Computed values

| crystal | symmetry | system | functional | result |
|---|---|---|---|---|
| YPd2Bi | #225 | compare: mixture | BEEF-vdW | DFT formation energy E_form (BEEF-vdW) -0.745 eV atom⁻¹; formation energy uncertainty from the BEEF-vdW ensemble 0.086 eV atom⁻¹; spread of ΔE = E − E(competing-phase mixture) 55 meV per atom; share of ensemble functionals that energetically favor it over the mixture of competing phases 24 % |
| Rh7Ga8 | #221 | compare: mixture | BEEF-vdW | DFT formation energy E_form (BEEF-vdW) -0.601 eV atom⁻¹; formation energy uncertainty from the BEEF-vdW ensemble 0.115 eV atom⁻¹; spread of ΔE = E − E(competing-phase mixture) 12 meV per atom; share of ensemble functionals that energetically favor it over the mixture of competing phases 1 % |
| Pt2CuAl | Fm-3m | compare: structure | BEEF-vdW | DFT formation energy E_form (BEEF-vdW) -0.646 eV atom⁻¹; formation energy uncertainty from the BEEF-vdW ensemble 0.062 eV atom⁻¹; σ(ΔE) relative to the lower-energy polymorph reported in its trial 14 meV per atom; ensemble probability of a negative energy relative to the trial's reported lower-energy structure 0.0 % |
| CmNiSi3 | #107 | compare: structure | BEEF-vdW | DFT formation energy E_form (BEEF-vdW) -0.543 eV atom⁻¹; formation energy uncertainty from the BEEF-vdW ensemble 0.185 eV atom⁻¹; σ(ΔE) relative to the lower-energy polymorph reported in its trial 43 meV per atom; ensemble probability of a negative energy relative to the trial's reported lower-energy structure 34 % |
| BaPt3 | #166 | compare: mixture | BEEF-vdW | DFT formation energy E_form (BEEF-vdW) -0.649 eV atom⁻¹; formation energy uncertainty from the BEEF-vdW ensemble 0.152 eV atom⁻¹; spread of ΔE = E − E(competing-phase mixture) 48 meV per atom; share of ensemble functionals that energetically favor it over the mixture of competing phases 29 % |
| TcPt3B | #164 | compare: mixture | BEEF-vdW | DFT formation energy E_form (BEEF-vdW) -0.170 eV atom⁻¹; formation energy uncertainty from the BEEF-vdW ensemble 0.031 eV atom⁻¹; spread of ΔE = E − E(competing-phase mixture) 44 meV per atom; share of ensemble functionals that energetically favor it over the mixture of competing phases 12 % |
| AcCuC | #12 | compare: mixture | BEEF-vdW | DFT formation energy E_form (BEEF-vdW) -0.161 eV atom⁻¹; formation energy uncertainty from the BEEF-vdW ensemble 0.124 eV atom⁻¹; spread of ΔE = E − E(competing-phase mixture) 11 meV per atom; share of ensemble functionals that energetically favor it over the mixture of competing phases 0.0 % |
| Ba4Al5 | #164 | compare: structure | BEEF-vdW | DFT formation energy E_form (BEEF-vdW) -0.216 eV atom⁻¹; formation energy uncertainty from the BEEF-vdW ensemble 0.118 eV atom⁻¹; σ(ΔE) relative to the lower-energy polymorph reported in its trial 8 meV per atom; ensemble probability of a negative energy relative to the trial's reported lower-energy structure 0.0 % |
| LaRhBi | #62 | compare: mixture | BEEF-vdW | DFT formation energy E_form (BEEF-vdW) -0.749 eV atom⁻¹; formation energy uncertainty from the BEEF-vdW ensemble 0.125 eV atom⁻¹; spread of ΔE = E − E(competing-phase mixture) 62 meV per atom; share of ensemble functionals that energetically favor it over the mixture of competing phases 41 % |
| CaRhSi | #129 | compare: mixture | BEEF-vdW | DFT formation energy E_form (BEEF-vdW) -0.796 eV atom⁻¹; formation energy uncertainty from the BEEF-vdW ensemble 0.078 eV atom⁻¹; spread of ΔE = E − E(competing-phase mixture) 30 meV per atom; share of ensemble functionals that energetically favor it over the mixture of competing phases 32 % |
| W12ZnC11 | P-6m2 | compare: mixture | BEEF-vdW | DFT formation energy E_form (BEEF-vdW) -0.083 eV atom⁻¹; formation energy uncertainty from the BEEF-vdW ensemble 0.145 eV atom⁻¹; spread of ΔE = E − E(competing-phase mixture) 4 meV per atom; share of ensemble functionals that energetically favor it over the mixture of competing phases 0.0 % |